r2SCAN+rVV10 predicts that nickel (110) surface, bare before adsorption, with 11.8 × 10¹⁴ H atoms/cm² adsorbed (0.68 nm² cell) (remark: from a provisional projection; its electronic state is in doubt) has a ⟨ICOHP⟩ of H–Ni bonds, added H bound to 3 Ni of -1.57 eV and a mean H-Ni bond order (ICOBI) for added H bonded to 3 Ni of 0.21.